We ran r2SCAN on YScPtGa (Amm2, no. 38) and found that its volume is 20.9 A^3/atom.

When Li₂TlCrF₈ (Cmmm, no. 65) is calculated with r2SCAN+U, the volume is 11.7 A^3/atom.

We ran r2SCAN+rVV10 on CsTlGeOS₂ (C2/m, no. 12) and found that its volume is 27.4 A^3/atom.

We ran r2SCAN on CaOs₂O₆ (P3̄1m, no. 162) and found that its volume is 12.9 A^3/atom.

We ran r2SCAN on Hf₅TaRu₄ (P4/mmm, no. 123) and found that its volume is 17.5 A^3/atom.

We ran r2SCAN on Sm₃DyO₆ (R3̄, no. 148) and found that its volume is 16.0 A^3/atom.

When AuSbSe (Pc, no. 7) is calculated with r2SCAN+rVV10, the volume is 26.0 A^3/atom.

We ran r2SCAN on Ca5Mo2N7 (P-1) and found that its volume is 15.7 A^3/atom.